{"compound": "NaFeP", "space_group": "P4/nmm", "system": "at 1.5 GPa", "method": "TPSS", "calculated energy band gap [eV]": 0.00}
{"compound": "Pd2B", "space_group": "I4/mcm", "method": "hybrid DFT (HSE06)", "calculated energy band gap [eV]": 0.00}
{"compound": "Cs2U2O7", "space_group": "C2/m", "system": "+2.25% biaxial strain in the (001) plane", "method": "DFT (r2SCAN)", "static dielectric constant κ": 15.9}
{"compound": "C6Cl4O2", "space_group": "P21/c", "system": "+1.5% biaxial strain in the (001) plane, other dimensions held", "method": "HSE06+D3", "remark": "doubtful", "hole conductivity effective mass (directional harmonic mean) [m_e]": 3.325}
{"compound": "Zr3W3C5", "space_group": "Cm", "system": "+2% isotropic strain within the (001) plane", "method": "vdW-DF-cx", "density of states N(E) averaged over approximately E_F ± 0.4 eV [states/eV per atom]": 0.391}
{"compound": "Ni4Cu3", "space_group": "I4/mmm", "system": "lattice fixed to that of Zn4Cu3", "method": "DFT (PBEsol)", "mean nearest-neighbor separation [Å]": 2.508, "average Ni-site bond length (14 nearest neighbors) [Å]": 2.694}
{"compound": "CaY2ZrO6", "space_group": "R3", "method": "SevenNet-0+D3(BJ) (machine-learned potential)", "elastic modulus C44 [GPa]": 57.31, "Poisson's ratio (Voigt–Reuss–Hill average)": 0.314, "polycrystalline longitudinal elastic wave velocity v_l [km/s]": 6.526, "polycrystalline transverse sound velocity [km/s]": 3.401, "Debye temperature (elastic) [K]": 468.2}
{"compound": "magnesium metagermanate", "space_group": "P2_1/m", "system": "under uniaxial strain of +1.5% in the [010] direction", "measured": "unstrained MgGeO3 (ilmenite, R-3): density 4.97 g/cm³", "method": "HSE06+D3", "a-axis lattice constant [Å]": 5.516, "lattice parameter b [Å]": 3.019, "cell length c [Å]": 7.443, "crystallographic density D_x [g/cm3]": 3.927, "mean nearest-neighbor separation [Å]": 1.789, "d_min(Ge–first shell) [Å]": 1.718}
{"compound": "Ti3Ru", "space_group": "Immm", "method": "DFT (r2SCAN)", "formation enthalpy [eV per atom]": -0.44}
{"compound": "Hf5Os4Co", "space_group": "P4/mmm", "method": "DFT (PBEsol)", "a-axis lattice constant [Å]": 3.218, "cell length c [Å]": 15.88, "crystallographic density D_x [g/cm3]": 17.29, "mean nearest-neighbor separation [Å]": 2.766, "d_min(Co–first shell) [Å]": 2.729, "maximum distance from Co to its first-shell neighbors [Å]": 2.729}
{"compound": "Pb5SiO8", "space_group": "P-1", "method": "rev-vdW-DF2", "median optical transition energy [eV]": 4.825}
{"compound": "Zr4P", "space_group": "Pm-3m", "method": "hybrid DFT (HSE06)", "atomic volume [Å^3/atom]": 23.5}
{"compound": "MgTi3Pt4", "space_group": "R-3m", "method": "DFT (r2SCAN)", "crystallographic density D_x [g/cm3]": 12.26, "mean nearest-neighbor separation [Å]": 2.632, "a-axis lattice constant [Å]": 4.471, "cell length c [Å]": 22.26, "average Pt-site bond length (14 nearest neighbors) [Å]": 2.947}
{"compound": "Co2PtNiN", "space_group": "P4/mmm", "system": "at 10 GPa", "method": "TM", "density of states N(E) averaged over approximately E_F ± 0.2 eV [states/eV per atom]": 0.948, "spin polarization near the Fermi level [%]": -56.48, "maximum spin magnetic moment on a single atom [Bohr magnetons]": 1.524}
{"compound": "FeCo2Pt5", "space_group": "Cmmm", "method": "hybrid DFT (HSE06)", "calculated energy band gap [eV]": 0.00}
{"compound": "monoclinic AgCNS", "method": "DFT (PBEsol)", "remark": "doubtful: it relaxed to a cell whose proportions differ from the given one's by over 8%", "hole conductivity effective mass (directional harmonic mean) [m_e]": 1.055}
{"compound": "AuHg5", "space_group": "P2_1/m", "method": "DFT (r2SCAN)", "density of states N(E) averaged over approximately E_F ± 0.4 eV [states/eV per atom]": 0.293}
{"compound": "In8Al2As8BiSb", "space_group": "Pm", "method": "DFT (r2SCAN)", "formation enthalpy [eV per atom]": -0.35}
{"compound": "2H-niobium disulfide", "system": "+2% [11-20] uniaxial strain, lateral dimensions fixed", "method": "optB88-vdW", "density of states N(E) averaged over approximately E_F ± 0.2 eV [states/eV per atom]": 0.979, "elastic strain energy [meV per atom]": 4.121, "stress along the uniaxial loading direction (positive for tension) [GPa]": 3.268}
{"compound": "Ru2CoCu5", "space_group": "P3m1", "method": "DFT (r2SCAN)", "atomic volume [Å^3/atom]": 12.2}
{"compound": "V2WMn2", "space_group": "R-3m", "method": "hybrid DFT (HSE06)", "remark": "doubtful: a missing or small moment may come from starting with too little spin, or none", "atomic volume [Å^3/atom]": 12.5}
{"compound": "Hf4B2GeZn", "space_group": "P-6m2", "method": "DFT (r2SCAN)", "formation enthalpy [eV per atom]": -0.46}
{"compound": "Pb5STe4", "space_group": "Imm2", "method": "DFT-LDA", "remark": "doubtful", "hole conductivity effective mass (directional harmonic mean) [m_e]": 0.160}
{"compound": "SnO2", "space_group": "C2/m", "measured": "SnO2 (tetragonal): band gap 3.6 eV (bulk value)", "method": "hybrid DFT (HSE06)", "calculated energy band gap [eV]": 3.02}